First-principles data

DFT-LDA predicts that the (100) tetragonal ordered AlP0.4As0.6 surface (I-4m2) (7.9 Å film) has a calculated smallest direct gap of 1.677 eV.
r²SCAN predicts that a nitrogen-for-oxygen substitution in tetragonal CsOs2O6 (I41/amd) (1 in 24) has an a of 7.178 angstrom, a c lattice constant of 10.15 angstrom, an avg. dopant–NN distance (2 neighbors) of 1.779 angstrom and a volume change per atom of -0.027 %.